| Formula | System | Functional | Remark | Hf 4f7/2 binding energy (referenced to the vacuum level of the adsorbate-free surface, calibrated to one measured line) [eV] |
|---|---|---|---|---|
| clean m-HfO2(001) | surface Hf atom (bonded to 6 O, and to F of the adsorbate; 1.2 Å below the adsorbate-free surface's top heavy atom) beside reacted MoF6 (split into F4Mo (on Hf and O) and 2 × F (on Hf)), coverage 0.95 per nm² | PBEsol ΔSCF on r2SCAN+rVV10 geometries | its lab check passed, but had no case like this; the surface is metastable, as it has a lower form; its calibration, in a metal, may not carry over; other products may be lower; less sure for a transition metal in a compound | 22.16 |